Calculated properties

SrCa3Lu8O16 (#6)
functional: r2SCAN+U, at the ground state's structure
estimated energy separation from the Ce³⁺ 5d state to the conduction band minimum: 0.74 eV

CaLaMgPN4 (I-4)
functional: PBEsol, at the ground state's structure
estimated energy separation from the Ce³⁺ 5d state to the conduction band minimum: 0.41 eV

Cs3Y2I9 (#164)
functional: PBEsol, at the ground state's structure
estimated energy separation from the Ce³⁺ 5d state to the conduction band minimum: 0.58 eV

YAl(BO3)2 (#148)
functional: r2SCAN+U, at the ground state's structure
estimated energy separation from the Ce³⁺ 5d state to the conduction band minimum: 1.05 eV